Simulation summary

Within HSE06@PBE, MgCdZn2O4 (space group #6) (-1% biaxial strain in the (010) plane) is found to have a computed minimum direct band gap of 2.462 eV.
Within WC, KYFeCl6 (space group #149) (remark: doubtful: it includes the strain energy of another functional's geometry) is found to have a formation energy per atom of -1.94 eV per atom.
BaCdPt (space group #129) was studied in PET-MAD-S 1.6 (machine-learned potential), where its volume equals 27.4 Å3/atom.
Au2NiSn (space group #123) was studied in MACE-MPA-0 (machine-learned potential), where its formation energy per atom equals 0.04 eV per atom.
Within DFT (PBEsol), ordered In0.8Ga0.2N (space group #166) (remark: doubtful: the gap is so narrow that the bands may be inverted) is found to have a hole conductivity effective mass (directional harmonic mean) of 0.603 m0.
Ti3NbCu2 (space group #123) was studied in DFT (LDA), where its average DOS within approximately ±0.2 eV of the Fermi level equals 1.465 states/eV per atom.
W2CoNiSi2 (space group #166) was studied in hybrid DFT (HSE06), where its formation energy per atom equals 0.34 eV per atom.
MgPb3SnTe5 (space group #160) was studied in hybrid DFT (HSE06), where its computed electronic band gap equals 0.90 eV.
HfSn4S7Se3 (space group #156) was studied in rev-vdW-DF2, where its formation energy per atom equals -0.68 eV per atom.
Within rev-vdW-DF2, ZrSn2S3Se3 (space group Cm) is found to have a formation energy per atom of -0.74 eV per atom.
Within MACE-MPA-0 (machine-learned potential), Li2CdIn (space group #216) is found to have a formation energy per atom of -0.30 eV per atom.
W2TiS2Se4 (space group #156) (-1.2% uniaxial strain along [11-20]) was studied in r2SCAN+D3(BJ), where its volume equals 20.4 Å3/atom.